Calculations on the reactant-side complex (gas-phase ligand exchange, WO2Cl2 + Ga(CH3)3 → WO2(CH3)Cl + Ga(CH3)2Cl) (spin multiplicity 1) with ωB97X-D3(BJ) yield a Ga–Cl separation for the bond created by the reaction of 3.87 angstrom and a Mayer bond order of the Ga–Cl bond formed in the reaction of 0.00.